First-principles data

With ωB97M-V//ωB97X-D3(BJ), we obtain for the gas-phase dissociative ionization e⁻ + WBr4 → WBr3 + Br⁺ + 2 e⁻ (remark: not checked against measurements) a thermochemical threshold at 0 K of 14.85 eV.

Calculations on the reaction NFBr(g) + e⁻ → NF(g) + Br⁻(g) with B2GP-PLYP-D3(BJ)//ωB97X-D3(BJ) (remark: not checked against measurements) yield a thermochemical threshold at 0 K of -1.90 eV.

With ωB97M-V//ωB97X-D3(BJ), we obtain for the gas-phase dissociative electron attachment e⁻ + SiFBrI → SiFI + Br⁻ (remark: not checked against measurements) a thermochemical threshold at 0 K of -1.27 eV.

With ωB97M-V//ωB97X-D3(BJ), we obtain for the reaction MoClBr3(g) + e⁻ → MoClBr2⁺(g) + Br(g) + 2e⁻ (remark: not checked against measurements) a thermochemical threshold at 0 K of 11.55 eV.